DFT results

Ba2Ge3AsF2 [P4mm]
functional: DFT (PBEsol)
ΔEf: -1.68 eV per atom